First-principles data

BaSrHgBi2 (Ima2) by revTPSS (remark: doubtful: it includes the strain energy of another functional's geometry) → E_mix (ref. Ba2HgBi2 and Sr2HgBi2, both Ibam) 7.560 meV atom⁻¹